Computed values

Si3C4 (C2/m) by HSE06 hybrid DFT -> me* 0.39 m0
Ag2BiNaCl6 (R3, No. 146), under 6 GPa pressure by r2SCAN+rVV10 -> me* 1.02 m0
Ag2BaSiS3Se (Cmm2, No. 35) by HSE06 hybrid DFT -> me* 0.23 m0
GaScB2O6 (R-3, No. 148) by HSE06 hybrid DFT -> me* 1.59 m0
Sn2Ni2TaY (R3m, No. 160) by r2SCAN meta-GGA -> me* 0.44 m0
In8P7As (Fmm2) by MGGAC -> me* 0.11 m0
CaOF (C2/m, No. 12), (001) biaxial strain, ε = +3.6% by DFT-LDA -> me* 1.09 m0
AgAlSTe (C2), C2 order by DFT (PBEsol) -> me* 0.17 m0
SiH8 (I-4m2, No. 119), under 1 GPa pressure by HSE06+D3 (remark: doubtful) -> me* 0.73 m0
SnGeSi4N8 (I-4, No. 82) by rSCAN -> me* 0.43 m0
MoNb2O8 (Cmm2, No. 35), (001) biaxial strain, ε = +2% by r2SCAN meta-GGA -> me* 2.53 m0
CoNaCs2C6N6 (Fm-3m, No. 225), (001) biaxial strain, ε = +1.2% by HSE06 hybrid DFT (remark: doubtful) -> me* 4.92 m0
Sc4Al3N7 (R3m) by r2SCAN+rVV10 -> me* 0.40 m0
CdCl2 (cadmium chloride), two-dimensional crystal by DFT (PBEsol) -> me* 0.45 m0
C4H9Cl2F3O3PSeSb (P2_1/c, No. 14), lattice parameters set to C4H9Cl2F3O3PSSb values by optB88-vdW -> me* 2.13 m0
C10H12N2 (P2_1/c, No. 14), under 1 GPa pressure by r2SCAN+D3(BJ) -> me* 1.30 m0
Ca2Ta2O7 (calcium pyrotantalate) (Fd-3m, No. 227) by DFT (PBEsol) -> me* 0.69 m0
C7H6Cl4N2O2 (Cc, No. 9) by r2SCAN+D3(BJ) -> me* 3.69 m0
P2-type sodium cobalt oxide by r2SCAN meta-GGA -> me* 1.15 m0
PtN2 (Pa-3), +1.6% biaxial strain in the (001) plane, other dimensions held by DFT (PBEsol) (remark: doubtful) -> me* 0.62 m0
InCuSi2O6 (R3, No. 146) by r2SCAN meta-GGA -> me* 0.37 m0
ordered Al0.5Ga0.5Te (Cm, No. 8), (001)-plane biaxial strain: +3%, cell clamped out of plane by GLLB-SC -> me* 0.15 m0
V3SrO8 (P2_1/m, No. 11) by r2SCAN meta-GGA (remark: doubtful) -> me* 2.77 m0
SnPbS3 (Cmcm, No. 63) by DFT (PBEsol) -> me* 0.79 m0